Computed values

When SiCl adsorbed on Ru/Si-terminated CsCl-type RuSi(110) precovered with 14.4 F per nm² (0.97 nm² cell) is calculated with rev-vdW-DF2 (remark: the surface itself rearranges; the layer rearranges into a lower form than its reference; an adsorbed state may be short-lived; the layer has a lower arrangement that the search missed; the search may have missed a lower arrangement of the layer; may include a further rebuilding of the surface; the layer is metastable), the shortest bond from adsorbate Si to surface Ru is 2.36 Å, the shortest bond from adsorbate Si to surface Si is 2.41 Å and the Si-Cl bond length within the adsorbate is 2.04 Å.